Simulation summary

clean TiN(100) surface, reaction [C11H19O2]* + Ru(tmm)(CO)3 → [C11H19O2]Ru(tmm)(CO)2* + CO (Ru(tmm)(CO)3 = tricarbonyl(trimethylenemethane)ruthenium) at a full inhibitor layer of 2,2,6,6-tetramethyl-3,5-heptanedione (enol) (bound by Hthd → C11H19O2* + ½ H2; 1.7 per nm²), 1.78 nm² cell, gas at 10 Pa
functional: transition-state theory on rev-vdW-DF2//r2SCAN+rVV10
remark: not checked against measurements; from a constrained structure, not a true saddle; with estimated vibrations
log10 of the rate constant of the reaction from the adsorbed state in s⁻¹ (250 °C): -31.9

clean W(110), reaction AlCl3 → AlCl3* (between the inhibitors) at a full inhibitor layer of butanethiol (bound by BuSH → C4H9S* + ½ H2; 6.1 per nm²), less one molecule per cell,, 1.48 nm² cell, gas at 10 Pa
functional: transition-state theory on rev-vdW-DF2//r2SCAN+rVV10
remark: not checked against measurements; from a constrained structure, not a true saddle; the inhibitors move aside, over an unknown barrier; the reference layer relaxed to a lower form; the top may be a constrained point on the way into the layer; with estimated vibrations
log10 of the net rate per site in s⁻¹, ignoring competing reactions (150 °C): -7.3
log10 of the net rate per site in s⁻¹, ignoring competing reactions (250 °C): -5.9
log10 of the net rate per site in s⁻¹, ignoring competing reactions (350 °C): -4.9

amorphous Al2O3 with 7.2 OH/nm², reaction O-H* + MoCl5 → O-MoCl4* + HCl at a full inhibitor layer of FC6H4NH2 (bound by FC6H4NH2 + OH* → C6H5NF* + H2O; 3.6 per nm²), 1.11 nm² cell
functional: rev-vdW-DF2//r2SCAN+rVV10
remark: not checked against measurements; one patch of a glass that a learned potential made; the slab has a lower form
reaction energy (from the separated reactants to the separated products): 0.20 eV

a-Si3N4 with an areal density of 4.3 per nm² for NH2 and 4.3 per nm² for NH, bis(1-dimethylamino-2-propoxo)nickel adsorbed, 2.33 nm² cell, gas at 10 Pa
functional: transition-state theory on optB88-vdW//r2SCAN+rVV10
remark: not checked against measurements; a lower, reacted state exists; one patch of a glass that a learned potential made; the slab has a lower form
log10 of the equilibrium fractional coverage by the intact molecule, ignoring reactions (250 °C): -2.3

amorphous HfO2 with 6.7 OH per nm² plus the O-WF5* groups left by O-H* + WF6 → O-WF5* + HF, reaction WF5* + H2 → WHF4* + HF, 1.19 nm² cell, gas at 10 Pa
functional: transition-state theory on ωB97M-V//r2SCAN+rVV10
remark: not checked against measurements; one patch of a glass that a learned potential made; the precursor's own reaction is doubtful
Arrhenius activation energy of the reaction from the adsorbed state (250 °C): 1.74 eV
log10 of the rate constant of the reaction from the adsorbed state in s⁻¹ (250 °C): -6.2
log10 of the reverse rate constant in s⁻¹ (250 °C): -0.5
log10 of the reaction probability per collision (250 °C): -19.1

amorphous InGaZnO4 with 6.9 OH/nm², reaction O-H* + RuO4 → O-RuO3(OH)*, 1.16 nm² cell, gas at 10 Pa
functional: transition-state theory on rev-vdW-DF2//r2SCAN+rVV10
remark: this method missed its lab check on sticking probabilities; one patch of a glass that a learned potential made; the product can fall back, so it assumes a further step that takes 1 s; the slab has a lower form; with estimated vibrations
log10 of the net rate per site in s⁻¹, ignoring competing reactions (150 °C): -15.4
log10 of the net rate per site in s⁻¹, ignoring competing reactions (250 °C): -14.9
log10 of the net rate per site in s⁻¹, ignoring competing reactions (350 °C): -14.5
log10 of the net rate per site in s⁻¹, ignoring competing reactions (450 °C): -14.3

wurtzite-phase ZnO(0001) hydroxylated to a coverage of 5.6 bridge-bonded OH per nm², reaction HfCl4 → HfCl3* + Cl* at a full inhibitor layer of butanethiol (bound by BuSH + OH* → C4H9S* + H2O; 5.5 per nm²), less one molecule per cell,, 1.44 nm² cell
functional: rev-vdW-DF2//r2SCAN+rVV10
remark: not checked against measurements; the polar slab has an unscreened field; the top may be a constrained point on the way into the layer; the top of the way in, as none of the reaction's own was located
transition-state energy (relative to the separated reactants): 0.72 eV

amorphous TiO2 with 4.1 OH per nm², reaction O-H* + TiCl4 → O-TiCl3* + HCl at a full inhibitor layer of (dimethylamino)trimethylsilane (bound by SiMe3(NMe2) + H* → SiC3H9* + C2H7N; 3.4 per nm²), less one molecule per cell,, 1.46 nm² cell, gas at 10 Pa
functional: transition-state theory on ωB97M-V//r2SCAN+rVV10
remark: not checked against measurements; one patch of a glass that a learned potential made; with estimated vibrations
log10 of the net rate per site in s⁻¹, ignoring competing reactions (150 °C): 1.4
log10 of the net rate per site in s⁻¹, ignoring competing reactions (250 °C): 1.3
log10 of the net rate per site in s⁻¹, ignoring competing reactions (350 °C): 1.0

bare Ru(10-10), MoO2Cl2 adsorbed on a full inhibitor layer of (dimethylamino)trimethylsilane (bound by SiMe3(NMe2) → SiC5H14N* + ½ H2; 2.2 per nm²), less one molecule per cell,, 0.92 nm² cell, gas at 10 Pa
functional: transition-state theory on optB88-vdW//r2SCAN+rVV10
remark: not checked against measurements; its electronic state is in doubt; r2SCAN+rVV10's magnetism here may be an artefact; with estimated vibrations
log10 of the equilibrium fractional coverage by the intact molecule, ignoring reactions (400 °C): 0.0

clean Mo(110), MoO2Cl2 adsorbed on a full inhibitor layer of pinacolborane (bound by HBpin → BC6H12O2* + ½ H2; 2.6 per nm²), less one molecule per cell,, 1.54 nm² cell
functional: rev-vdW-DF2//r2SCAN+rVV10
remark: not checked against measurements
molecular adsorption energy (negative if bound): -5.16 eV

bare cubic-phase TaN(100) with a distortion, tetrakis(dimethylamido)hafnium adsorbed on a full inhibitor layer of bis(dimethylamino)dimethylsilane (bound by SiMe2(NMe2)2 → SiC4H12N* + C2H6N*; 1.3 per nm²), 1.54 nm² cell
functional: transition-state theory on rev-vdW-DF2//r2SCAN+rVV10
remark: not checked against measurements; its electronic state is in doubt; the ideal slab's distortion is peculiar to this cell; with estimated vibrations
log10 of the rate constant of molecular desorption in s⁻¹ (150 °C): 11.7

amorphous SiO2 with 4.1 OH per nm², reaction C4H7O2* + H2 → nPrCOOH + H* at a full inhibitor layer of butanoic acid (bound by nPrCOOH + OH* → C4H7O2* + H2O; 3.4 per nm²), 1.45 nm² cell, gas at 10 Pa
functional: transition-state theory on rev-vdW-DF2//r2SCAN+rVV10
remark: r2SCAN+rVV10 missed its lab check on layers' densities and losses; a lower path may exist; one patch of a glass that a learned potential made; the saddle covers only part of the step; the slab has a lower form
Arrhenius activation energy of the reaction from the adsorbed state (250 °C): 1.50 eV
log10 of the rate constant of the reaction from the adsorbed state in s⁻¹ (250 °C): -4.7
log10 of the reverse rate constant in s⁻¹ (250 °C): 5.3
log10 of the reaction probability per collision (250 °C): -17.2

clean molybdenum (110) versus OH-terminated amorphous HfO2 (6.7 OH/nm²), initial uptake of diethylzinc with no inhibitor, precursor at 10 Pa
functional: transition-state theory on r2SCAN+rVV10 (no better than guessing on published processes)
remark: this method missed its lab check on sticking probabilities; first steps on ideal surfaces, not a film's selectivity; one patch of a glass that a learned potential made; this approach missed its lab check on selectivity; uptake on Mo(110) may be too high
log10 of the uptake rate on Mo(110) over that on HfO2 (150 °C): 0.2
log10 of the uptake rate on Mo(110) over that on HfO2 (250 °C): 0.8
log10 of the uptake rate on Mo(110) over that on HfO2 (350 °C): 1.5

clean Cu(111), reaction C12H28NSi* + H2O → SiMe2(nOct)(NMe2) + OH* at a full inhibitor layer of (dimethylamino)dimethyl(octyl)silane (bound by SiMe2(nOct)(NMe2) → SiC12H28N* + ½ H2; 1.3 per nm²), 1.48 nm² cell, gas at 10 Pa
functional: transition-state theory on optB88-vdW//r2SCAN+rVV10
remark: r2SCAN+rVV10 missed its lab check on layers' densities and losses; crowded by its periodic images
log10 of the net rate per site in s⁻¹, ignoring competing reactions (150 °C): -5.5
log10 of the net rate per site in s⁻¹, ignoring competing reactions (250 °C): -4.2
log10 of the net rate per site in s⁻¹, ignoring competing reactions (350 °C): -3.3
log10 of the net rate per site in s⁻¹, ignoring competing reactions (450 °C): -2.6

Si(100)-(2×1), with one H on each dimer atom, carrying the product of Ru(PhEt)(Et-chd) → Ru(PhEt)* + Et-chd, H2 adsorbed, 1.18 nm² cell
functional: transition-state theory on HSE06-D3(BJ)//r2SCAN+rVV10
remark: not checked against measurements; the precursor's own reaction is doubtful
Arrhenius activation energy of molecular desorption (250 °C): 0.03 eV
log10 of the rate constant of molecular desorption in s⁻¹ (150 °C): 12.1
log10 of the rate constant of molecular desorption in s⁻¹ (250 °C): 12.2
log10 of the rate constant of molecular desorption in s⁻¹ (350 °C): 12.2
log10 of the rate constant of molecular desorption in s⁻¹ (450 °C): 12.2

bare C54-TiSi2(001) slab, reaction Ru(acac)3 → C15H20O6Ru* + H* (by C-H scission; Ru(acac)3 = tris(acetylacetonato)ruthenium), 1.57 nm² cell
functional: r2SCAN+rVV10
remark: this method missed its lab check on barriers; crowded by its periodic images; other bonds change too; the adsorbed molecule has a nearly broken bond; the slab has a lower form
activation barrier (from the adsorbed state): 1.09 eV

amorphous MoO3 with 4.1 OH/nm² (model of the native oxide on Mo), reaction O-H* + Ru(EtCp)2 → O-Ru(EtCp)* + EtCpH (Ru(EtCp)2 = bis(ethylcyclopentadienyl)ruthenium) at a full inhibitor layer of acetic acid (bound by AcOH + OH* → C2H3O2* + H2O; 4.1 per nm²), less one molecule per cell,, 1.46 nm² cell, gas at 10 Pa
functional: transition-state theory on optB88-vdW//r2SCAN+rVV10
remark: not checked against measurements; one patch of a glass that a learned potential made; the reference layer relaxed to a lower form; with estimated vibrations
Arrhenius activation energy of desorption of the gaseous product (250 °C): 1.50 eV
log10 of the rate constant of desorption of the gaseous product in s⁻¹ (250 °C): 4.3

Ru(0001) surface covered by disordered RuO2 with 3.8 OH/nm² (Ru native-oxide model), tetrakis(dimethylamido)hafnium adsorbed on a full inhibitor layer of bis(dimethylamino)dimethylsilane (bound by SiMe2(NMe2)2 + H* → SiC4H12N* + C2H7N; 1.9 per nm²), 1.57 nm² cell
functional: r2SCAN+rVV10
remark: not checked against measurements; a surface atom is drawn up, over an unknown barrier; includes a rearrangement of the surface; one patch of a glass that a learned potential made
molecular adsorption energy (negative if bound): -1.13 eV

OH-terminated a-Ta2O5 (4.7 groups/nm²) following O–H* + Mo[NC(CH3)3]2[N(CH3)2]2(g) → O–Mo[NC(CH3)3]2[N(CH3)2]* + HN(CH3)2(g), reaction Mo(NtBu)2(NMe2)* + H2 → MoH(NtBu)2* + HNMe2, 1.27 nm² cell, gas at 10 Pa
functional: transition-state theory on rev-vdW-DF2//r2SCAN+rVV10
remark: not checked against measurements; one patch of a glass that a learned potential made; the reference surface relaxed to a lower form; the slab has a lower form
log10 of the net rate per site in s⁻¹, ignoring competing reactions (150 °C): -10.9
log10 of the net rate per site in s⁻¹, ignoring competing reactions (250 °C): -8.4
log10 of the net rate per site in s⁻¹, ignoring competing reactions (350 °C): -6.6
log10 of the net rate per site in s⁻¹, ignoring competing reactions (450 °C): -5.4

model of the native oxide film on cobalt, wurtzite CoO(0001) with bridging OH at a surface density of 5.7 nm⁻², reaction O-H* + Ru(EtCp)2 → O-Ru(EtCp)* + EtCpH (Ru(EtCp)2 = bis(ethylcyclopentadienyl)ruthenium) at a full inhibitor layer of butylphosphonic acid (bound by BuPO3H2 → PC4H10O3* + H*; 2.8 per nm²), 1.40 nm² cell
functional: r2SCAN+rVV10
remark: an unconfirmed saddle
Bader charge of the reacting H atom at the transition state: 0.50 e
Bader charge of the reacting Ru atom at the transition state: 0.79 e
Bader charge of the reacting C atom at the transition state: -0.23 e